First-principles data

stibnite Sb2S3 (Pnma), neutral S vacancy; r2SCAN+rVV10; net moment change per monovacancy (ΔM_vac): 0.00 μ_B
wolframite-type scandium niobate, neutral vacant Sc site; r²SCAN; net moment change per monovacancy (ΔM_vac): 1 μ_B
CuScSe2 (C2/m), neutral Se vacancy; r²SCAN; net moment change per monovacancy (ΔM_vac): 0.00 μ_B
orthorhombic Ag₂GeTeS₂ (No. 36), neutral vacant Ag site; r2SCAN+rVV10; net moment change per monovacancy (ΔM_vac): 0.00 μ_B
tetragonal ordered CuIn₀.₅Ga₀.₅Te₂ (No. 82), neutral vacant Cu site; r²SCAN; net moment change per monovacancy (ΔM_vac): 0.00 μ_B
wolframite-type magnesium tungstate, neutral vacant W site; r²SCAN; net moment change per monovacancy (ΔM_vac): 0.00 μ_B
chalcopyrite AgGaSe2 (I-42d), neutral Se vacancy; HSE; net moment change per monovacancy (ΔM_vac): 0.00 μ_B
Ni2Co3O8 (C2/m), neutral O vacancy; r²SCAN; net moment change per monovacancy (ΔM_vac): 2.31 μ_B
orthorhombic Ti₂ZnN (No. 63), neutral vacant Zn site; r²SCAN; net moment change per monovacancy (ΔM_vac): 0.00 μ_B
V5Si3N (P63/mcm), neutral N vacancy; r²SCAN; net moment change per monovacancy (ΔM_vac): 0.00 μ_B
Ag2CdSiSe4 (I-42m), neutral Cd vacancy; r2SCAN+rVV10; net moment change per monovacancy (ΔM_vac): 0.00 μ_B
Mg3Au6In (P21/m), neutral Mg vacancy; GGA-PBEsol; net moment change per monovacancy (ΔM_vac): 0.00 μ_B
Cr2O3 (R-3c), neutral Cr vacancy; r2SCAN+U; net moment change per monovacancy (ΔM_vac): 0.00 μ_B
monoclinic AlTaO₄ (aluminum tantalate) (No. 12), neutral vacant O site; r²SCAN; net moment change per monovacancy (ΔM_vac): 0.00 μ_B
ilmenite-type NiMnO₃ (No. 148), neutral vacant Ni site; r²SCAN; net moment change per monovacancy (ΔM_vac): 0.00 μ_B
monoclinic GaAl₂N₃ (No. 8), neutral vacant Al site; r²SCAN; net moment change per monovacancy (ΔM_vac): 3 μ_B
orthorhombic Ga₂AlN₃ (No. 36), neutral vacant N site; r²SCAN; net moment change per monovacancy (ΔM_vac): 1 μ_B
trigonal BaZnO₂ (barium zincate) (No. 152), neutral vacant O site; HSE; net moment change per monovacancy (ΔM_vac): 0.00 μ_B
OsSbTe (P21/c), neutral Te vacancy; r2SCAN+rVV10; net moment change per monovacancy (ΔM_vac): 0.00 μ_B
cubic CaMo₂O₄ (No. 227), neutral vacant Mo site; r2SCAN+U; net moment change per monovacancy (ΔM_vac): 0.00 μ_B
tetragonal Ca₃Ga₂O₆ (No. 139), neutral vacant Ga site; r²SCAN; net moment change per monovacancy (ΔM_vac): 1 μ_B
monoclinic Co₂Si(P₂O₇)₂ (No. 15), neutral vacant O site; r2SCAN+U; net moment change per monovacancy (ΔM_vac): 0.00 μ_B
cubic Y₃GaN (No. 221), neutral vacant N site; GGA-PBEsol; net moment change per monovacancy (ΔM_vac): 0.00 μ_B
tetragonal Fe₂Pt (No. 141), neutral vacant Fe site; r²SCAN; net moment change per monovacancy (ΔM_vac): -2.46 μ_B
monoclinic MgSb₂Se₄ (No. 12), neutral vacant Sb site; r2SCAN+rVV10; net moment change per monovacancy (ΔM_vac): 0.00 μ_B
orthorhombic MnIr₂ (No. 71), neutral vacant Ir site; r²SCAN; net moment change per monovacancy (ΔM_vac): 0.60 μ_B
YRhSn2 (Cmcm), neutral Y vacancy; r²SCAN; net moment change per monovacancy (ΔM_vac): 0.00 μ_B
orthorhombic ScPdGa (No. 62), neutral vacant Ga site; GGA-PBEsol; net moment change per monovacancy (ΔM_vac): 0.00 μ_B
Hf5ZrN5 (C2/m), neutral N vacancy; r²SCAN; net moment change per monovacancy (ΔM_vac): 0.00 μ_B
KAgTe (P4/nmm), neutral Te vacancy; r2SCAN+rVV10; net moment change per monovacancy (ΔM_vac): 0.00 μ_B
orthorhombic Bi₃TaO₇ (No. 20), neutral vacant O site; r²SCAN; net moment change per monovacancy (ΔM_vac): 0.00 μ_B
tetragonal Fe₃Ni₄Ga (No. 139), neutral vacant Fe site; r²SCAN; net moment change per monovacancy (ΔM_vac): -2.82 μ_B